Calculated properties

When the reaction O-VO(OiPr)2* → O-VO(OH)(OiPr)* + MeCH=CH2 (alkene elimination; following O-H* + VO(OiPr)3 → O-VO(OiPr)2* + iPrOH; the grafted V is bonded to one O of the surface) on silanol-terminated SiO2(101) in the α-cristobalite structure, αOH = 4.9 OH/nm² (single silanols only) (in-plane supercell area 1.63 nm²) is calculated with r2SCAN+rVV10 (remark: not checked against measurements), the Ea is 1.81 eV and the ΔE‡_rev (adsorbed products) is 1.04 eV.
When the etch step (*Si)2(*SiF)SiF + CF2(g) → (*Si)(*SiF)SiF-CF2-*Si (CF2 inserting into the Si-Si back bond) on Si(100)-(2×1), with one F on each dimer atom (1.18 nm² cell) is calculated with r2SCAN+rVV10 (remark: this method missed its lab check on barriers; a barrierless path may exist; a lower path may exist), the barrier height ΔE‡ above the adsorbed pre-reaction complex is 0.20 eV, the barrier height relative to the separated reactants is -0.13 eV, the reverse activation barrier is 1.69 eV and the Ea,overall (largest value of later-state energy minus earlier-state energy) is 0.20 eV.
When the reaction N-H* + VOCl3 → N-VOCl2* + HCl (first ligand exchange) on β-Si3N4(0001) with 6.0 NH2 and 6.0 NH per nm² (1.50 nm² cell) is calculated with HSE06-D3(BJ)//r2SCAN+rVV10 (remark: r2SCAN+rVV10 missed its lab check on barriers), the ΔE‡ (from the adsorbed state) is 0.48 eV, the transition state energy with respect to the isolated reactants is -0.69 eV, the ΔE‡_rev (adsorbed products) is 0.40 eV and the overall activation energy, largest rise from any state to a later one, with desorption included is 0.58 eV.
We ran HSE06-D3(BJ)//r2SCAN+rVV10 on the etch step (*Ge)2(*GeI)GeI + H2O(g) + H2O(g) → (*Ge)2(*GeI)Ge(OH) + HI(g) + H2O(g) (H2O replacing I, with a second H2O as the proton's relay) on (2×1) Ge(100) with I on every dimer atom, one each (1.28 nm² slab cell) (remark: r2SCAN+rVV10 missed its lab check on barriers; the saddle covers only part of the step) and found that its barrier height measured from the adsorbed state is 1.04 eV, its TS energy relative to separated reactants is 0.47 eV, its Ea,rev (from an intermediate) is 0.61 eV and its overall energy barrier, desorption included (largest energy rise from any state to any later state) is 1.52 eV.